DFT results

yttrium molybdenum tungsten sulfide Y5MoWS12 (#5)
functional: DFT (r2SCAN)
avg. distance from Mo to its 6 NNs: 2.435 Å
avg. distance from W to its 6 NNs: 2.409 Å

TiReMoS3Se3 (#8)
functional: r²SCAN+D3(BJ)
avg. distance from Mo to its 6 NNs: 2.483 Å
avg. distance from Re to its 6 NNs: 2.454 Å

magnesium molybdenum tungsten nitride Mg2MoWN4 (#12)
functional: DFT (r2SCAN)
avg. distance from Mo to its 6 NNs: 2.130 Å
avg. distance from W to its 6 NNs: 2.118 Å

W2Mo3S6Se4 (#8)
functional: r²SCAN+D3(BJ)
avg. distance from Mo to its 6 NNs: 2.465 Å